Computed values

diamond cubic Si (space group Fd-3m), As on Si's site next to C on Si's site, charge -1, C3v symmetry, local vibrational mode: the only one, 2-fold degenerate by RPBE at r2SCAN's lattice => harmonic wavenumber (64-site cell, one k-point) 786 cm-1
β-Si₃N₄(0001) (NH₂: 6.0 nm⁻², NH: 6.0 nm⁻²), band of the Si-C stretch of CH2 bonded to C and Si (mixed with the skeletal bend at Si bonded to C, two Cl and N; 2 modes per cell) at the reacting site after the step N-H* + Si(nPr)Cl3 → N-Si(nPr)Cl2* + HCl, cell covering 1.5 square nanometres by r2SCAN+rVV10 (remark: such values missed their lab check in r2SCAN+rVV10; the product may have lower forms) => harmonic wavenumber (intensity-weighted mean) 738 cm-1
H₂S-covered zinc-blende ZnS(110) (one molecule per topmost Zn, degree of dissociation into SH and H equal to 1/3), band of the S-H stretch of SH2 bonded to Zn (the 6th highest in wavenumber of 6 such; one mode per cell), cell covering 1.2 square nanometres by rev-vdW-DF2 => harmonic wavenumber 2020 cm-1
alpha-Al₂O₃ (space group R-3c, no. 167), La(Al)-Hᵢ, charge -1, C1 symmetry, local vibrational mode: the highest of 3 by r²SCAN => harmonic wavenumber 1970 cm-1, harmonic wavenumber (80-site cell, one k-point) 2032 cm-1, harmonic wavenumber (D in place of the defect's H) 1414 cm-1
GaN(0001) surface with 75% of the surface Ga sites terminated by NH₂ and 25% by NH₃, band of the torsion of NH3 bonded to Ga (one mode per cell), cell covering 1.0 square nanometres by rev-vdW-DF2 (remark: the slab has an unscreened polarization field) => harmonic wavenumber 577 cm-1
Q³ α-cristobalite SiO₂(101) surface (4.9 SiOH nm⁻²), band of the antisymmetric deformation of CH3 bonded to O (2 modes per cell) at the reacting site after the step O-H* + Si(nPr)(OMe)3 → O-Si(nPr)(OMe)2* + MeOH, cell covering 1.6 square nanometres by GGA-PBEsol (remark: such values missed their lab check in r2SCAN+rVV10; the product may have lower forms) => harmonic wavenumber (intensity-weighted mean) 1428 cm-1
β-Ga₂O₃ (space group C2/m, no. 12), Si(Ga)-Hᵢ, charge 0, at a 4-fold site of Ga, C1 symmetry, local vibrational mode: the 3rd highest of 5, a bend or wag of H across its bonds to Si and Ga by HSE06 at r2SCAN's lattice => harmonic wavenumber 1190 cm-1
monoclinic HfO2 (space group P21/c), F on O's site next to interstitial H, charge -2, at a 4-fold site of O, C1 symmetry, local vibrational mode: the highest of 3 by PBEsol at r2SCAN's lattice => harmonic wavenumber 1690 cm-1
NH₂/H-terminated AlN(10-10) (one NH₂ on each surface Al, one H on each surface N), band of the antisymmetric N-H stretch of weakly hydrogen-bonded NH2 bonded to Al (6 modes per cell), cell covering 0.9 square nanometres by r2SCAN+rVV10 => harmonic wavenumber (intensity-weighted mean) 3553 cm-1, harmonic wavenumber with D in place of H 2611 cm-1
gaseous AlH2I⁺, doublet, cation of: dihydridoiodoaluminium by ωB97X-D3(BJ) => harmonic wavenumber (mode 1 of 6 in ascending order) 250 cm-1, harmonic wavenumber (mode 2 of 6 in ascending order) 285 cm-1, harmonic wavenumber (mode 3 of 6 in ascending order) 549 cm-1, harmonic wavenumber (mode 4 of 6 in ascending order) 658 cm-1, harmonic wavenumber (mode 5 of 6 in ascending order) 2040 cm-1, harmonic wavenumber (mode 6 of 6 in ascending order) 2095 cm-1
monoclinic ZrO₂ (space group P2₁/c, no. 14), Nb(Zr)-Hᵢ, charge 0, C1 symmetry, local vibrational mode: the 3rd highest of 3 by HSE06 at r2SCAN's lattice => harmonic wavenumber 992 cm-1
magnesium oxide (MgO), B(Mg)-Ti(Mg), charge +2, C1 but nearly Cs symmetry, local vibrational mode: the 2nd highest of 4 by PBEsol at r2SCAN's lattice (remark: its lab check passed, but had no case like this) => harmonic wavenumber 1134 cm-1
gaseous CClBrI⁻, singlet, anion of: bromochloroiodomethyl radical by ωB97X-D3(BJ) => harmonic wavenumber (mode 1 of 6 in ascending order) 126 cm-1, harmonic wavenumber (mode 2 of 6 in ascending order) 163 cm-1, harmonic wavenumber (mode 3 of 6 in ascending order) 233 cm-1, harmonic wavenumber (mode 4 of 6 in ascending order) 459 cm-1, harmonic wavenumber (mode 5 of 6 in ascending order) 511 cm-1, harmonic wavenumber (mode 6 of 6 in ascending order) 588 cm-1
otherwise H-covered Ge(110), band of the bend of GeH bonded to three Ge (4 modes per cell) at the reacting site before the step SiH3* → SiH* + H2(g) (at two bonded surface atoms (Ge-SiH3 and Ge-H)), 1.4 nm² cell by rev-vdW-DF2 => harmonic wavenumber (intensity-weighted mean) 534 cm-1
gaseous W(O)H2⁺, doublet, cation of: dihydridooxotungsten by ωB97X-D3(BJ) => harmonic wavenumber (mode 1 of 6 in ascending order) 542 cm-1, harmonic wavenumber (mode 2 of 6 in ascending order) 703 cm-1, harmonic wavenumber (mode 3 of 6 in ascending order) 710 cm-1, harmonic wavenumber (mode 4 of 6 in ascending order) 1184 cm-1, harmonic wavenumber (mode 5 of 6 in ascending order) 2140 cm-1, harmonic wavenumber (mode 6 of 6 in ascending order) 2156 cm-1
indium gallium zinc oxide (InGaZnO₄) (space group P2/m, no. 10), Si(Ga)-V(Ga), Ga and Zn ordered in rows, charge -2, C1 symmetry, local vibrational mode: the 2nd highest of 4 by RPBE at r2SCAN's lattice (remark: its lab check passed, but had no case like this) => harmonic wavenumber 844 cm-1
gaseous TeOBr, name: bromooxotellurium by ωB97X-D3(BJ) => harmonic wavenumber (mode 1 of 3 in ascending order) 180 cm-1, harmonic wavenumber (mode 2 of 3 in ascending order) 276 cm-1, harmonic wavenumber (mode 3 of 3 in ascending order) 873 cm-1
4H-SiC (space group P6₃mc, no. 186), C(Si)-F(C), 4H polytype, charge +3, Cs symmetry, local vibrational mode: the highest of 2 by RPBE at r2SCAN's lattice => harmonic wavenumber 1026 cm-1
Mo(110) with no preadsorbed species, band of the rock of NH2 bonded to two Mo (one mode per cell) at the reacting site after the step NH3 → NH2* + H* (NH3 dissociates at a bond to H), cell covering 1.1 square nanometres by r2SCAN+rVV10 (remark: such values missed their lab check in r2SCAN+rVV10; the product may have lower forms) => harmonic wavenumber 631 cm-1, harmonic wavenumber with D in place of H 473 cm-1
wurtzite ZnO (space group P63mc), S on O's site next to Sn on Zn's site, charge +2, C3v symmetry, local vibrational mode: the 2nd highest of 2 found about its light atoms, 2-fold degenerate, in a phonon gap by RPBE at r2SCAN's lattice (remark: its lab check passed, but had no case like this; further local modes may be missing) => harmonic wavenumber 337 cm-1
clean Si0.5Ge0.5(001)-2×1, band of the Si-Ge stretch of GeH3 bonded to Si (mixed with the motion of the slab's own bonds; one mode per cell) at the reacting site after the step GeH4(g) → GeH3* + H* (at the two atoms of one dimer (bare Si and bare Si)), cell covering 2.5 square nanometres by rev-vdW-DF2 (remark: the product may have lower forms) => harmonic wavenumber 403 cm-1
hydroxylated bixbyite-phase Y₂O₃(111) with 3.1 × 10¹⁴ bridging OH per cm², band of the bend of OH bonded to three Y (the higher in wavenumber of 2 such; 6 modes per cell), cell covering 1.9 square nanometres by GGA-PBEsol (remark: such values missed their lab check in r2SCAN+rVV10) => harmonic wavenumber (intensity-weighted mean) 570 cm-1